As2O7Tl4 in C2/c, (112) facet / r2SCAN+rVV10 / surface energy σ 0.4 J m⁻²
GaLa3Se6 in Cmc21 / HSE06 hybrid DFT / total magnetic moment per atom 0.0 Bohr magnetons per atom